- β-Ga₂O₃ (C2/m) containing In_Ga defects at 9.5×10²⁰ cm⁻³ (2.5% of all Ga sites), neutral impurity under periodic boundary conditions, site surrounded by 6 O, cell held at the undoped r2SCAN lattice, without spin-orbit coupling: DFT (r2SCAN) (remark: not checked against measurements) calculated band gap of the pristine host 2.964 eV, energy separation of filled and empty bands in the doped crystal at the calculated k-points 2.979 eV
- β-Ga2O3 (C2/m) with Al on 2.5% of the Ga sites (9.5×10²⁰ cm⁻³), periodic array of neutral dopants, site beside 6 O, at the undoped r2SCAN lattice, site symmetry m, no spin-orbit coupling: HSE06 on r2SCAN geometries (remark: not checked against measurements) calculated band gap of the pristine host 4.151 eV
- Ge (Fd-3m) doped with 1.85 at.% substitutional Ga (8.1×10²⁰ cm⁻³), neutral dopants in a periodic supercell, undoped r2SCAN lattice parameters, without SOC, CBM taken at L: HSE06 on r2SCAN geometries (remark: not checked against measurements; the band edge that is followed isn't the host's outermost in this method) calculated band gap of the pristine host 0.752 eV
- Sn-doped InP (F-43m, 6.25% of In sites substituted, 1.2×10²¹ cm⁻³), periodic dopant array, charge state q = 0, cell fixed to the undoped r2SCAN+rVV10 lattice, no SOC: DFT (r2SCAN) (remark: not checked against measurements) calculated band gap of the pristine host 1.076 eV
- ZnO (space group P63mc) doped with 2.6×10²¹ cm⁻³ H (6.25% of the O sublattice), neutral dopants in a periodic supercell, lattice constants fixed at the undoped r2SCAN values, 3m site symmetry, without SOC: DFT (r2SCAN) (remark: not checked against measurements) calculated band gap of the pristine host 1.232 eV
- β-Ga₂O₃:I (C2/m) with [I] = 1.6×10²¹ cm⁻³ (2.78% of the O sites), periodic array of neutral dopants, site beside 3 Ga (1 of them tetrahedral), at the undoped r2SCAN lattice, no spin-orbit coupling: HSE06 on r2SCAN geometries (remark: not checked against measurements) calculated band gap of the pristine host 4.149 eV
- In₂O₃:Si (Ia-3, 6.25% of In sites, [Si] = 1.9×10²¹ cm⁻³), periodic supercell, dopant charge state q = 0, site next to 6 O, undoped r2SCAN cell parameters, site point group -3, SOC not included: LAK on r2SCAN geometries (remark: not checked against measurements) calculated band gap of the pristine host 1.915 eV
- hexagonal 2H-WS₂ (P63/mmc) with S sites 2.08% occupied by Br (7.7×10²⁰ dopants/cm³), layered bulk, neutral dopants in a periodic supercell, undoped r2SCAN+rVV10 lattice parameters, without SOC: TASK on r2SCAN+rVV10 geometries (remark: not checked against measurements) calculated band gap of the pristine host 1.374 eV
- 2H-MoSe2 (P63/mmc) with Cl on 2.08% of the Se sites (6.7×10²⁰ cm⁻³), bulk layered crystal, periodic array of neutral dopants, at the undoped r2SCAN+rVV10 lattice, no spin-orbit coupling: LAK on r2SCAN+rVV10 geometries (remark: not checked against measurements) calculated band gap of the pristine host 1.062 eV
- β-Ga2O3 (C2/m) with Mo on 8.33% of the Ga sites (3.2×10²¹ cm⁻³), periodic array of neutral dopants, site beside 6 O, at the undoped r2SCAN lattice, no spin-orbit coupling: HSE06 on r2SCAN geometries (remark: not checked against measurements) calculated band gap of the pristine host 4.151 eV
- sulfur-doped SnO₂ (space group P42/mnm) with 2.08% of the oxygen substituted (1.1×10²¹ dopant atoms/cm³), periodic array of neutral dopants, at the undoped r2SCAN lattice, site symmetry m, no spin-orbit coupling: HSE06 on r2SCAN geometries (remark: not checked against measurements) calculated band gap of the pristine host 2.828 eV
- 4H-SiC (P63mc) with N on 6.25% of the Si sites (3.0×10²¹ cm⁻³), periodic array of neutral dopants, site beside 4 C (quasi-cubic), at the undoped r2SCAN lattice, site symmetry m, no spin-orbit coupling: HSE06 on r2SCAN geometries (remark: not checked against measurements) calculated band gap of the pristine host 3.137 eV